| crystal | symmetry | case | functional | calculated band gap [eV] |
|---|---|---|---|---|
| CaAuInGa | C2/m | (110) surface, 8.2 Å film | HSE06 | 0.00 |
| HfZr₃GaSi | C2, monoclinic | - | r²SCAN+SOC | 0.00 |
| BaFeSi₃ | - | slab cut parallel to the (100) plane, thickness: approx. 8 Å, indexing: ordered cell, substitution: Ni for outermost Fe | HSE06 | 0.00 |
| (112̄0) Zr₆AlN surface | R3̄, rhombohedral | 8.4 Å thick film | r2SCAN | 0.00 |